Calculated properties

formula & space group & theory & result \\
\hline
Hf5O9S & #14 & DFT-r2SCAN & bulk elastic modulus 201 GPa \\
Cd2Ca3SrO6 (10-1) surface & #12 & DFT-r2SCAN & surface energy per unit area 0.73 J m-2 \\
TlSiAsO6 & #149 & r²SCAN+rVV10 & magnetization M 0.00 μB/atom \\
AlPt2Ge & #26 & DFT-r2SCAN & bulk elastic modulus 167 GPa \\